According to r²SCAN+U, TlFeO(CO3) [P21/c] has a decomposition energy ΔEd (compound minus competing phases) of 45 meV/atom.
According to r²SCAN+U, tetragonal NaMnO2 [I4_1/amd] has a decomposition energy ΔEd (compound minus competing phases) of 34 meV/atom.
At the r2SCAN meta-GGA level, tetragonal La2Dy2Mg2InAl [P-4m2] shows a decomposition energy ΔEd (compound minus competing phases) of 21 meV/atom and a N(EF) of 0.67 per eV per atom.
At the r²SCAN+rVV10 level, trigonal MgAlSb [P3m1] shows a decomposition energy ΔEd (compound minus competing phases) of 60 meV/atom and a N(EF) of 0.11 per eV per atom.